First-principles data

Cu3RuTi4 (space group Pmm2, no. 25)
functional: DFT (PBEsol)
formation energy per atom: -0.16 eV/atom

InRh2V2 (space group I4/mmm, no. 139)
functional: DFT-LDA
formation energy per atom: -0.37 eV/atom

Cu2O3Sr (space group Cmmm, no. 65)
functional: LAK
remark: doubtful: it includes the strain energy of another functional's geometry
formation energy per atom: -1.64 eV/atom

β-Cr2N (space group P-31m)
functional: r2SCAN+rVV10
formation energy per atom: -0.31 eV/atom
observed: formation enthalpy = -114.7 kJ/mol (298 K)

HgMgSn2Te4 (space group P2/m, no. 10)
functional: PET-MAD-S 1.6 (machine-learned potential)
formation energy per atom: -0.40 eV/atom

Cr3RuV2 (space group R-3m, no. 166)
functional: MACE-MPA-0 (machine-learned potential)
formation energy per atom: 0.05 eV/atom

In2Ga2PSb3 (space group R-3m)
functional: HSE06 hybrid DFT
formation energy per atom: 0.02 eV/atom

FeSi2Ta2 (space group P4/mbm, no. 127)
functional: PET-OMat-S (machine-learned potential)
formation energy per atom: -0.49 eV/atom

FeNiPt6 (space group I4/mmm, no. 139)
functional: r2SCAN meta-GGA
formation energy per atom: -0.20 eV/atom

Mg3Pb4S7 (space group R-3m, no. 166)
functional: SOGGA
remark: doubtful: it includes the strain energy of another functional's geometry
formation energy per atom: -0.86 eV/atom

Co7Cu (space group Fm-3m, no. 225)
functional: DFT (PBEsol)
formation energy per atom: 0.08 eV/atom

CoPtNi2 (space group I-4m2)
functional: HSE06 hybrid DFT
remark: doubtful: it includes the strain energy of another functional's geometry
formation energy per atom: -0.28 eV/atom